Computed values

Formula	Space group	Method	Copper phonon band centre [1/cm]	Manganese phonon band centre [1/cm]	Arsenic phonon band centre [1/cm]	Sulfur phonon band centre [1/cm]
CuMnAsS4	#74	r2SCAN meta-GGA	128	199	138	230